DFT results

[HSE06] hexagonal boron nitride, B antisite on the N site paired with Be replacing B, at the measured lattice, charge 0, spin 1/2, about Cs symmetry, nucleus: N with 3 B at 1.45 Å, 3.3 Å from the atom with the most spin: isotropic ¹⁴N hfcc = 2.29 MHz, nitrogen-14 anisotropic hyperfine parameter (A∥ − a)/2 = 0.68 MHz, e²Qq/h (¹⁴N) = -0.05 MHz, spin-up minus spin-down electron count in the atom's Voronoi cell = 0.013 electrons, N_s↑ − N_s↓ in the atom's PAW sphere = 0.001 electrons, spin-up minus spin-down p occupation in the atom's PAW sphere = 0.007 electrons
[r2SCAN on HSE06 geometries] wurtzite aluminium nitride in P63mc, Y replacing Al paired with a N vacancy, charge -2, spin 1/2, about Cs symmetry, nucleus: N with 4 Al at 1.84 to 1.97 Å, 3.73 Å from the atom with the most spin, mean of 2 alike (remark: in a test radical the isotropic part was over 25% off the all-electron value): isotropic ¹⁴N hfcc = 2.73 MHz, nitrogen-14 anisotropic hyperfine parameter (A∥ − a)/2 = 0.64 MHz
[HSE06] wurtzite GaN in P63mc, Mg on Ga's site next to interstitial F, charge -1, spin 1/2, about Cs symmetry, nucleus: N with 3 Ga at 1.89 to 1.95 Å, with the most spin: isotropic ¹⁴N hfcc = 32.3 MHz, nitrogen-14 anisotropic hyperfine parameter (A∥ − a)/2 = 38.7 MHz, e²Qq/h (¹⁴N) = 4.03 MHz, asymmetry of the EFG tensor = 0.02, spin-up minus spin-down electron count in the atom's Voronoi cell = 0.802 electrons, N_s↑ − N_s↓ in the atom's PAW sphere = 0.022 electrons
[r2SCAN on HSE06 geometries] beta-trisilicon tetranitride, B replacing Si paired with Mg replacing Si, charge 0, spin 1/2, about C1 symmetry, nucleus: N with 2 Si at 1.63 to 1.66 Å and 1 Mg at 1.95 Å, 2.63 Å from the atom with the most spin (remark: in a test radical the isotropic part was over 25% off the all-electron value): isotropic ¹⁴N hfcc = 6.34 MHz, nitrogen-14 anisotropic hyperfine parameter (A∥ − a)/2 = 3.05 MHz